Al7GeC4O4 (Cm, No. 8), close pair / r²SCAN / minimum Ge–Ge separation: 2.741 angstrom
Au16Al7Ge (P4/mmm, No. 123), far pair / r²SCAN / minimum Ge–Ge separation: 6.755 angstrom